First-principles data

## Ir(111) surface with a 1/4 ML (2×2) oxygen overlayer in fcc hollow sites, surface Ir atom (bonded to 9 Ir, and to C of the adsorbate; 1.0 Å below the adsorbate-free surface's top heavy atom) beside reacted W(CO)6 (split into C4O4W (on Ir and O) and 2 × CO (on Ir)), at a coverage of 0.98/nm²
r²SCAN on r²SCAN+rVV10 geometries results
remark: other products may be lower
Bader charge on Ir in the ground state: -0.03 e
final-state Bader charge of Ir, including the core-hole charge: -0.17 e